Zr2CuAs4 (P-4m2) by DFT (r2SCAN) -> volume 18.6 Å³ per atom